formula & symmetry & case & method & result & measured \\
\hline
1T'-TaTe2 & C2/m & - & r2SCAN+D4 & formation energy -0.43 eV per atom & - \\
paraelectric NbLiO3 & - & - & HSE06 & theoretical band gap 3.97 eV & NbLiO3 (trigonal, R3c): band gap = 4.0 eV \\
TaTiSi & #189 & - & r²SCAN & volume 15.6 Å³ per atom & - \\
Ru3Mo(20-21) slab & #194 & - & r²SCAN & surface energy 2.95 J/m² & - \\
In7Ga24AlO48 & Cm & - & B3LYP & formation energy -1.89 eV per atom & - \\
IrNi3Si4 & #11 & - & r²SCAN & magnetic moment 0.00 μB per atom & - \\
Zr3Hf2N4(201) slab & #12 & - & r²SCAN & work function 3.07 eV & - \\
Bi2(TeO3)3 & P21/c & - & HSE06 & magnetic moment 0.00 μB per atom & - \\
ScVO4 & Cmcm & (112) surface & r2SCAN+U & surface energy 0.65 J/m² & - \\
ZnCsPO4 & #33 & - & r2SCAN+rVV10 & density 4.23 g/cm³; energy above competing phases -71 meV/atom; cohesive energy 4.84 eV/atom & - \\
BaPbSi2O6 & P21 & - & r²SCAN & density 5.21 g/cm³; energy above competing phases 20 meV/atom; cohesive energy 5.93 eV/atom & - \\
Be2SrN2 & #140 & - & HSE06 & magnetic moment 0.00 μB per atom & - \\
InYTe3(11-20) slab & #160 & - & r2SCAN+rVV10 & surface energy 0.61 J/m² & - \\
Ba2LiNa6 & #164 & - & r2SCAN+rVV10 & bulk modulus 9 GPa & - \\
Ta2C & #60 & - & r²SCAN & shear modulus 146 GPa; Young's modulus 373 GPa & - \\
Pb3SiO8 & P3221 & - & r²SCAN & density 8.59 g/cm³; energy above competing phases 217 meV/atom; cohesive energy 4.25 eV/atom & - \\